DFT results

optB88-vdW gives a 2D sheet of HfTaS2Se2 (Pm, #6) (thickness of 2 layers) (remark: doubtful) a workfunction of 5.33 eV.
PBEsol predicts that a (111) film of Sn (about 8 Å thick, with Ag for the outermost Sn) has a workfunction of 4.29 eV.
LDA predicts that the (11-20) surface of AgIn (P3m1) (6.2 Å film) has a workfunction of 4.48 eV.
PBEsol predicts that a (001)-oriented surface of MoCr2Ge6 (C222, #21) (6.7-Å-thick slab) (remark: doubtful) has a workfunction of 4.57 eV.